DFT results

compound, space group, system, functional, result
SrPbCl4, P4/mmm, on the lattice of BaPbCl4, r2SCAN, avg. NN distance rNN 3.105 Å; average distance from the Sr site to its 8 nearest neighbors 3.105 Å
CuAl2-type NiTa2, -, "+3% (001) biaxial strain, out-of-plane dimension fixed", r2SCAN, avg. NN distance rNN 2.598 Å; shortest Ni–neighbor distance in the first coordination shell 2.421 Å; longest Ni–neighbour distance in the first coordination sphere 2.686 Å
CaScCuTe3, P21/m, on the lattice of SrScCuTe3, r2SCAN, avg. NN distance rNN 2.862 Å; average distance from the Ca site to its 10 nearest neighbors 3.458 Å
Al2BaPt2, #139, at the lattice parameters of BaPt2Zn2, r2SCAN, avg. NN distance rNN 2.709 Å; average distance from the Al site to its 4 nearest neighbors 2.533 Å
iridium diarsenide, #14, at the lattice parameters of CoAs2, r2SCAN, avg. NN distance rNN 2.336 Å; average distance from the Ir site to its 6 nearest neighbors 2.374 Å
Au2Cu3Sn, #12, "-3% (010) biaxial strain, out-of-plane dimension fixed", r2SCAN, avg. NN distance rNN 2.583 Å; shortest Au–neighbor distance in the first coordination shell 2.583 Å; longest Au–neighbour distance in the first coordination sphere 3.035 Å
NbPSi, #129, shear strain of +4.5% between the [001] and [110] directions, r2SCAN, avg. NN distance rNN 2.549 Å; shortest P–neighbor distance in the first coordination shell 2.613 Å; longest P–neighbour distance in the first coordination sphere 3.168 Å
Hg2Se3TeZn2, #8, "+2.4% (001) biaxial strain, out-of-plane dimension fixed", r2SCAN, avg. NN distance rNN 2.565 Å; shortest Se–neighbor distance in the first coordination shell 2.470 Å; longest Se–neighbour distance in the first coordination sphere 2.716 Å